Simulation summary

Compound & Space group & lab value & Method & Remark & Formation energy per atom [eV per atom] \\
\hline
Ba2PtSe & P4/mmm & - & MS2 & doubtful: it includes the strain energy of another functional's geometry & -1.26 \\
HfZrCo2As2 & P-4m2 & - & DFT (PBEsol) & - & -0.90 \\
HfZrSe10 & Amm2 & - & rVV10 & - & -0.63 \\
TiAuB & P-3m1 & - & r2SCAN+rVV10 & - & -0.70 \\
Ag2TeF6 & R-3 & - & rVV10 & - & -1.63 \\
HfRhCo4 & F-43m & - & OFR2 & doubtful: it includes the strain energy of another functional's geometry & -0.28 \\
Ag2HgGeS2TeSe & P1 & - & MACE-MPA-0 (machine-learned potential) & - & -0.19 \\
Sb2O2S & Pnnm & - & DFT (LDA) & doubtful: it relaxed to a cell whose proportions differ from the given one's by over 8% & -0.97 \\
IrRh2Al4 & Cmmm & - & rSCAN & doubtful: it includes the strain energy of another functional's geometry & -0.98 \\
In5N2PSb2 & Cm & - & DFT (PBEsol) & - & 0.13 \\
BaAgP & P6_3/mmc & - & DFT (r2SCAN) & - & -0.89 \\
SrLu2O4 & Fd-3m & - & DFT (r2SCAN) & - & -3.60 \\
In3GaSbAs3 & Amm2 & - & hybrid DFT (HSE06) & - & -0.33 \\
K2PtCl6-type rubidium hexachlorohafnate & - & - & PET-MAD-S 1.6 (machine-learned potential) & - & -2.31 \\
Ca2LaCu & P4mm & - & DFT (PBEsol) & - & 0.00 \\
HgIn4As4S & R3m & - & DFT (r2SCAN) & - & -0.37 \\
CaAl2SnO6 & R3 & - & DFT (PBEsol) & - & -2.66 \\
CaZnPb2As4 & I-4 & - & PET-OMat-S (machine-learned potential) & - & -0.13 \\
Cs3AsO4 & P63 & Cs3AsO4 (phase not stated): formation enthalpy = -1668.5 kJ/mol (298.15 K) & DFT (LDA) & doubtful: it includes the strain energy of another functional's geometry & -1.75 \\
TiRu5Si4 & P4/mmm & - & r2SCAN+rVV10 & doubtful: it includes the strain energy of another functional's geometry & -0.70 \\
TiZrCu & I4mm & - & DFT (LDA) & doubtful: it includes the strain energy of another functional's geometry & -0.10 \\
Sr3Hf2PbO9 & P-3m1 & - & hybrid DFT (HSE06) & - & -2.90 \\
GaAl4N5 & I-4 & - & SevenNet-l3i5 (machine-learned potential) & - & -1.25 \\
TaWSe2Te2 & P-6m2 & - & r2SCAN+rVV10 & - & -0.42 \\